According to G0W0@ωB97X-D3(BJ)//ωB97X-D3(BJ), gaseous TiCl4(PMe3) (name: tetrachloro(trimethylphosphine)titanium) (remark: not checked against measurements) has an ionisation energy of occupied level 13, counted from the highest, degenerate levels grouped of 18.6 eV, an ionisation energy of occupied level 14, counted from the highest, degenerate levels grouped of 23.3 eV, an ionisation energy of occupied level 15, counted from the highest, degenerate levels grouped of 23.8 eV, an ionisation energy of occupied level 16, counted from the highest, degenerate levels grouped of 24.3 eV, an ionisation energy of occupied level 17, counted from the highest, degenerate levels grouped of 24.7 eV and an ionisation energy of occupied level 18, counted from the highest, degenerate levels grouped of 25.1 eV.
At the r²SCAN+rVV10 level, strontium-doped Hf0.75Zr0.25O2, antipolar orthorhombic phase (Pbca), 6.25% of cation sites doped, 3.12% of oxygen sites vacant as compensation (stress-free, one quasi-random Hf23Zr7Sr2O62 cell) shows an average effective coordination number of Sr of 5.9, an average bond distance of Sr to its bonded neighbors of 2.458 angstrom, an average effective coordination number of Hf of 6.6, an average bond distance of Hf to its bonded neighbors of 2.124 angstrom, an average effective coordination number of Zr of 6.5 and an average bond distance of Zr to its bonded neighbors of 2.146 angstrom.
At the PBEsol on HSE06 geometries level, a substitutional Na atom in cubic diamond (C) (charge -2, spin 1/2, about C3v symmetry, nucleus: Na with 12 C at 1.86 to 2.57 Å, part of the defect, 1.86 Å from the atom with the most spin) (remark: not a gapped ground state in this method) shows a sodium-23 electric quadrupole coupling constant eQV_zz/h of 0.91 MHz and a ∫(ρ↑ − ρ↓) dV over the atom's Voronoi cell of 0.055 electrons.
At the RPBE ΔSCF on r²SCAN+rVV10 geometries level, an O atom (bonded to P, and to Cu of the surface) of intact adsorbed BuPO3H2 on bare Cu(111) (coverage 0.67 per nm²) (remark: its lab check passed, but had no case like this) shows a binding energy of the O 1s photoemission line (zero at the Fermi level, calibrated using one measured line) of 531.29 eV.
According to optB88-vdW//rev-vdW-DF2, the reaction Ru(hfac)2(CO)2* → Ru(hfac)(CO)2* + hfac* on Ru(0001) precovered with 0.6 hfac per nm² (1.59 nm² cell, hfac: hexafluoroacetylacetonate) (remark: the same calculation in rev-vdW-DF2 missed its lab check on clean surfaces' barriers; an adsorbed state may be short-lived; DFT didn't follow the whole path) has an Ea from the adsorbed reactant of 1.16 eV.
According to LAK + Landauer transport, Mg at the Σ13(510)[001] symmetric tilt GB in bcc Mo (substituting for Mo, 1.32 solute atoms per nm²) (remark: the same calculation in r2SCAN missed its lab check on pure metals' clean boundaries; may not be converged) has a change in specific resistance relative to the clean grain boundary of 0.236 fΩ m², an AR of 0.861 fΩ m², a mean probability of electron backscattering at the interface of 50.7 % and a Landauer G/A of 0.5882 ×10¹⁵ S/m².
At the RPBE//rev-vdW-DF2 level, RuO4 on the Al/Ru-terminated (110) surface of RuAl (remark: the same calculation in rev-vdW-DF2 missed its lab check) shows a binding energy to the surface (negative if bound) of -4.11 eV and a formation energy relative to Ru(s), H2O(g) and H2(g) of 1.87 eV.
At the r²SCAN+rVV10//rev-vdW-DF2 level, the transfer of one hydrogen atom from N2H4* to the surface, leaving NH2NH*, on Ir(111) initially covered with 1.2 EtCp groups/nm² (1.61 nm² cell) (remark: the same calculation in rev-vdW-DF2 missed its lab check on clean surfaces' barriers; the clean surface's cell may differ in width) shows a difference in gas-referenced transition-state energy between the covered and clean surfaces (covered − clean) of 0.38 eV.
At the r²SCAN molecular dynamics level, the recoil ejection of H from the surface of monoclinic HfO2(001) after amination, with bridging NH2 (3.8 per nm²) and bridging OH (3.8 per nm²) (kick along the outward normal to the H atom, which has 1 H-N bond to the surface and is outermost, 1.06 nm² cell at 0 K) (remark: not checked against measurements) shows an estimated kinetic energy remaining in the outward motion of H once free of the surface, given a recoil of 5.673 eV of 0.20 eV and an estimated kinetic energy remaining in the outward motion of H once free of the surface, given a recoil of 7.423 eV of 2.07 eV.
According to CCSD(T)//ωB97X-D3(BJ), the gas-phase dissociative ionization e⁻ + SnMe3(SMe) → SnMe2(SMe) + CH3⁺ + 2 e⁻ (remark: not checked against measurements) has a reaction threshold energy from thermochemistry at 0 K of 12.72 eV.
At the r²SCAN on HSE06 geometries level, Fe on Ga's site next to interstitial N in wurtzite GaN (P63mc) (charge 0, spin 2, about Cs symmetry, nucleus: Ga with 4 N at 1.94 to 1.96 Å, 3.18 Å from the atom with the most spin) shows a CQ(⁶⁹Ga) of -6.54 MHz and a ∫(ρ↑ − ρ↓) dV over the atom's Voronoi cell of 0.002 electrons.
At the PBEsol on HSE06 geometries level, Al on Zr's site next to Ga on Zr's site in monoclinic ZrO2 (P21/c) (charge -1, spin 1/2, about C1 symmetry, nucleus: Zr with 7 O at 2.05 to 2.35 Å, 4.89 Å from the atom with the most spin) (remark: this charge is never the stable one) shows a quadrupole interaction constant eQV_zz/h for zirconium-91 of -39.1 MHz and a ∫(ρ↑ − ρ↓) dV over the atom's Voronoi cell of 0.001 electrons.
According to transition-state theory on rev-vdW-DF2 on r²SCAN+rVV10 geometries, one H2O molecule in vitreous CaMgSi2O6 (remark: not checked against measurements; a learned potential made the glass; may hold only below about 10^-7 Pa; for the intact gas, which may also react with the glass; uncertain by an order of magnitude or more; a real film may be far more permeable; in some cells the gas reacts beyond the saddle, or a lower path may be missing, or one of the path's saddles is unconfirmed, so the barrier may be too low) has a log10 of the permeability coefficient in mol/(m·s·Pa) at infinite dilution and 25 °C, median over 5 simulation cells of -26.7.
At the ωB97X-D3(BJ) level, the transition state of the gas-phase ligand exchange CrO2Cl2 + Al(N(CH3)2)3 → CrO2(N(CH3)2)Cl + Al(N(CH3)2)2Cl (singlet path) shows a r(Cr–Cl) for the bond being broken of 2.13 angstrom, a Mayer bond index of the breaking Cr···Cl bond of 0.98, a r(Al–N) for the bond being broken of 1.79 angstrom, a Mayer bond index of the breaking Al···N bond of 1.06, a Cr-N distance (forming bond) of 3.40 angstrom and a MBO of the forming Cr–N bond of 0.05.
At the HSE06 on r²SCAN geometries level, a Ga atom (with a share of the trapped electrons; neighbours O at 1.83, 1.86 and 1.96 Å; nearest metal In at 2.62 Å; 3.91 Å from the defect) at interstitial H (charge -1; as a hydroxyl; nearest metals Zn at 2.4 Å, Ga at 2.4 Å, Ga at 2.4 Å, Ga at 2.5 Å and Ga at 2.7 Å) in amorphous indium gallium zinc oxide with an atomic ratio of In:Ga:Zn = 1:4:1 (remark: such values missed their lab check; a learned potential made the glass; metals trap two of the electrons, and in HSE06 such forms are almost never as stable as charge +1; includes a lasting rearrangement of the glass) shows a NQCC C_Q for Ga-71 of 22.3 MHz and a ηQ of 0.58.
At the r2SCAN level, an ordered alloy with B on 1 of 4 Al sites in AlN (P63mc) (wurtzite structure, neutral Al3BN4 cell of symmetry Cm, B fills whole (0001) planes, in shear on (10-10) along [-12-10], other stresses relaxed) (remark: the cell distorts with no load, and only one orientation of that was followed; B has broken a bond, so the cell is no longer wurtzite) shows a relative volume change at 21% shear strain of -1.6 %, a relative volume change at 22.8% shear strain of -2.0 % and a relative volume change at 24.5% shear strain of -2.5 %.
At the binary-encounter-Bethe (BEB) theory on G0W0 levels//ωB97X-D3(BJ) level, gaseous Mg(NEt2)(OH) (name: (diethylamido)(hydroxo)magnesium) (remark: not checked against measurements) shows an E(σ_max) for electron-impact ionization of 72 eV.
At the RPBE at r²SCAN's lattice level, Si replacing La paired with H in an interstitial position in A-type La2O3 (charge +2, C1 but nearly Cs symmetry, local vibrational mode: the highest of 7, mainly a stretch of O-H) (remark: may depend on the cell's size and k-points) shows a harmonic vibrational frequency of 3470 1/cm.
At the r2SCAN level, a •N=Si2 center near the Si3N4 interface with polar Al0.25Ga0.75N surfaces (2.6 Å into the amorphous Si3N4 from interface 2, the N face, (000-1), of Al0.25Ga0.75N against Si3N4) (remark: one site in one model; shallow levels aren't counted) shows a stable charge state at the VBM of Al0.25Ga0.75N of 1 e and a stable charge q at the Al0.25Ga0.75N conduction-band edge Fermi level position of -1 e.
At the r2SCAN level, F_i point defect near the interface of a-Al2O3 on a-InGaZn4O7 (3.7 Å into the amorphous Al2O3 from interface 1, bonded to 1 Al at charge +1, bonded to 2 Al at charge -1, Fermi level at the VBM of amorphous InGaZn4O7, against F2 molecules) (remark: one site in one model; includes a wider rearrangement of the stack; the defect moves or rebonds away from this site; its depth differs with its charge; not checked against measurements) shows a formation energy (q = +1) of -1.36 eV.
At the optB88-vdW//rev-vdW-DF2 level, the reaction Ni(CO)* → Ni* + CO* on Si-terminated NiSi2(111) precovered with 15.6 Ni per nm² (1.15 nm² cell) (remark: the same calculation in rev-vdW-DF2 missed its lab check on clean surfaces' barriers) shows an Ea from the adsorbed reactant of 0.94 eV and a reverse barrier referenced to the products adsorbed separately of 0.64 eV.
At the PBEsol on HSE06 geometries level, Hf replacing Ga in 3C-GaP (charge -1, spin 1, about C3v symmetry, nucleus: Ga with 4 P at 2.35 to 2.36 Å, 7.73 Å from the atom with the most spin, mean of 6 alike) (remark: rough, as it's sensitive to the k-mesh; the isotropic part lacks core polarization) shows an A_iso(⁶⁹Ga) of 9.76 MHz and a ⁶⁹Ga anisotropic hyperfine parameter b (A∥ = a + 2b) of 0.38 MHz.
According to transition-state theory on r²SCAN+rVV10, the reaction La-O + CH3OH → La-OCH3 + H-O of one molecule with one La-O bond in amorphous LaAlO3 (at one 2.64 Å bond picked as typical, with the attacked La bonded to 7 O, and the leaving O to 2 Al and 1 La at angles of 92° and 113° to the bond) (remark: not checked against measurements; a learned potential made the glass; other bonds change too; rough, as the saddle's unstable mode wasn't resolved; the attacked bond doesn't fully break; no tunnelling or back reaction) has a common logarithm of the preexponential factor A in s⁻¹ (T = 25 °C, zero-point contribution included) of 13.0, a common logarithm of the preexponential factor A in s⁻¹ (T = 400 °C, zero-point contribution included) of 12.8 and a common logarithm of the preexponential factor A in s⁻¹ (T = 900 °C, zero-point contribution included) of 12.8.
According to HSE06, a vacancy of Mo beside O on Se's site in free-standing monolayer 2H-MoSe2 (remark: may be a broken-symmetry spin state; such sites, shapes and spins missed their lab check) has a net magnetic moment from spin at q = -1 of 1 μ_B and a net magnetic moment from spin at q = -2 of 2 μ_B.